DFT results

Crystal & Symmetry & System & Functional & Remark & Result & experiment \\
\hline
La6Ag2Zn & P-3m1 & (11-20) surface, 10.9 Å film & DFT (PBEsol) & - & work function 2.97 eV & - \\
tetragonal TiTaGe & I4/mmm & neutral vacancy on the Ta sublattice (VTa), 30-atom cell & HSE06 hybrid DFT & - & DOS within ~0.4 eV of EF 0.478 states/eV per atom & - \\
cubic Nb3Mo5 & Im-3m & - & PET-OMAD-S (machine-learned potential) & - & G_VRH 70.20 GPa; Hill-averaged Young's modulus 190.1 GPa; elastic modulus C11 360.4 GPa; elastic modulus C12 145.4 GPa; elastic modulus C44 52.44 GPa; highest phonon frequency at q = 0 for the cell used in the calculation 254.1 cm^-1 & - \\
orthorhombic MgScNi & Cmcm & - & r2SCAN+rVV10 & - & volume per atom 18.4 Å^3/atom & - \\
orthorhombic Y3AlSe2 & Immm & - & PET-MAD-S 1.6 (machine-learned potential) & without LO-TO splitting & top zone-centre optical mode 309 cm^-1 & - \\
MgCd2S3 & Immm & Br substituting for S (site 2 of 2), 1 in 15 & r2SCAN-L & doubtful: it includes the strain energy of another functional's geometry & energy of substitution 0.37 eV & - \\
tetragonal RhPd5 & P4/mmm & (1 1 0)-oriented surface, 5.8 Å film & DFT (PBEsol) & - & work function 5.18 eV & - \\
monoclinic CdHgZnSe3 & Cm & (0 1 0)-oriented surface, 6.3 Å film & r2SCAN+SOC & doubtful: it includes the strain energy of another functional's geometry & surface formation energy 0.33 J m⁻² & - \\
orthorhombic GeSi5 & Pmn2_1 & (0 1 0)-oriented surface, 11.6 Å film, hydrogen-capped & MS0 & - & electron affinity 3.49 eV & - \\
WCoGe & P-62m & (10-10) surface, 20.7 Å film & DFT-LDA & - & magnetization M 0.24 μB/atom & - \\
monoclinic SrPb2O2Cl2 & C2/m & two-dimensional crystal, 1 layer & DFT-LDA & - & IP 6.39 eV & - \\
TaGe & P213 & (001) surface, 10.2 Å film & HSE12 & doubtful: it includes the strain energy of another functional's geometry & surface formation energy 2.15 J m⁻² & - \\
2H-YCuO2 & P63/mmc & (11-20) surface, 8.8 Å film & DFT-LDA & - & calculated band gap Eg 1.96 eV & bulk YCuO2 (phase not stated): optical gap 3.5 eV \\
cubic V3Al2C & P4_132 & B substitutional on C (B_C), 12.5% B & DFT (PBEsol) & - & DOS within ~0.4 eV of EF 0.533 states/eV per atom & - \\
rhombohedral Ba3SrPt3 & R-3 & (0001)-oriented surface, 12.0 Å film & HSE06 hybrid DFT & doubtful: it includes the strain energy of another functional's geometry & surface formation energy 0.35 J m⁻² & - \\
cubic Ba4S3O & P-43m & - & BEEF-vdW & - & bulk elastic modulus 31 GPa & - \\